ordered NaAlSe0.5S1.5 (C2) was studied in r2SCAN, where its average electron effective mass equals 0.29 m_e. Ta5Nb (P-3m1) (+0.75% uniaxial strain along [0001]) was studied in vdW-DF3-opt1, where its calculated band gap equals 0.00 eV. Al5PSb4 (I-4) (at 3 GPa) was studied in HSE06, where its calculated Eg (direct) equals 2.085 eV. SnCd2Se3S (Cm) (ε_[001] = +3.6%, uniaxial) was studied in PET-MAD-S 1.6 (machine-learned potential), where its volume per atom equals 29.4 Å3/atom. Within r2SCAN, InPt2Zr (P4/mmm) is found to have a D_calc of 13.58 g/cc and an avg. NN distance rNN of 2.877 Å. Within rigid-ion Morse (force field), SnZnO3 (R32) is found to have a single-crystal elastic constant C44 of 74.51 GPa, a Poisson's ratio νH in the Hill approximation of 0.296, an aggregate compressional wave velocity VP of 6.140 km/s, a polycrystalline transverse sound velocity of 3.306 km/s and a θD from elastic constants of 492.0 K. Rb4HfS4 (I-42m) (at 2 GPa) was studied in DSH, where its calculated Eg (direct) equals 5.198 eV. Within r2SCAN, NiCr2SnO6 (R3) (+1.5% biaxial strain in the (11-20) plane) is found to have an a of 5.155 Å, a unit-cell edge length c of 13.96 Å, a D_calc of 5.935 g/cc, an avg. NN distance rNN of 1.994 Å, a shortest Sn–neighbor distance in the first coordination shell of 2.029 Å and a maximum distance from Sn to its first-shell neighbors of 2.151 Å.